Simulation summary

With DFT-HSE06, we obtain for Ba2Mn3As2O2 in I-4m2 (-1% uniaxial strain along [110]) a net moment of 0.55 μB per atom.